Computed values

H interstitial in amorphous In-W-Zn-O (In:W:Zn = 3:1:2); HSE06 (relaxed in HSE06) (remark: a learned potential made the glass; the activation energy is too high, to judge by measurements on In-Ga-Zn oxides); std. dev. over samples of the long-range hopping barrier from the deepest site, charge +1 0.16 eV